With r2SCAN meta-GGA, we obtain for a (10-10) slab of delafossite YCuO2 (R-3m) (film thickness 7.1 Å) a work function of 4.5 eV. With WC, we obtain for a (11-20) slab of In2 Se1 Te1 (R-3m) (film thickness 4.2 Å) (remark: doubtful: it includes the strain energy of another functional's geometry) a surface energy of 0.3 J/m2. Calculations on the (100) surface of MnCu4S5 (I-4) (16.2 Å film) with DFT (PBEsol) yield a mean distance to the nearest neighbour of 2.156 Å, a distance between the film's outermost nuclei of 14.98 Å and a shortest distance between two atoms of 2.045 Å. Experimentally, HgS (red HgS, P3121) has a band gap of 2.1 eV. With r2SCAN+D3(BJ), we obtain for the mercury sulfide HgS (P42/mnm) a computed band gap of 0.0 eV. With rVV10, we obtain for a neutral Ru monovacancy in ruthenium iodide RuI3 (P-31m) (I-rich limit, 24-atom supercell) (remark: doubtful: the reference from which the result counts may be unsound) a formation energy of -1.3 eV. With r2SCAN meta-GGA, we obtain for the strontium copper selenide SrCu2Se2 (P-3m1) a volume of 21 Å³/atom. Calculations on the silver lead tin chloride Ag2PbSnCl6 (R3) with r2SCAN meta-GGA (remark: doubtful: it includes the strain energy of another functional's geometry) yield a formation energy of -1.0 eV/atom. With MACE-MPA-0 (machine-learned potential), we obtain for the potassium nickel fluoride K2NiF6 (Fm-3m) a volume of 16 Å³/atom. With rVV10, we obtain for neutral antisite Sb on the As sublattice in As1 Sb3 Te3 (C2/m) (simulation box of 42 atoms) a density of states within about 0.4 eV of the Fermi level of 0.183 states/eV per atom. With DFT (PBEsol), we obtain for the tantalum ruthenium silicide TaRu3Si2 (P4/mmm) a bulk modulus of 276 GPa. With MS2, we obtain for the (101) surface of InTe (I4/mcm) (8.1 Å film) (remark: doubtful: it includes the strain energy of another functional's geometry) a surface energy of 0.4 J/m2. Calculations on the indium gallium aluminum antimonide In4GaAlSb6 (Pmm2) with r2SCAN meta-GGA yield a lattice constant a of 5.614 Å, a lattice constant b of 5.856 Å and a lattice constant c of 9.563 Å.